* step MoI₄* + H* → MoI₃* + HI* on tetragonal MoSi₂(110) terminated by Mo/Si: r²SCAN+rVV10//rev-vdW-DF2 (remark: the same calculation in rev-vdW-DF2 missed its lab check; no saddle, and the path may rise further; the top lies below the separated reactants or products) energy of the proposed path's top above the separately adsorbed reactants 1.69 eV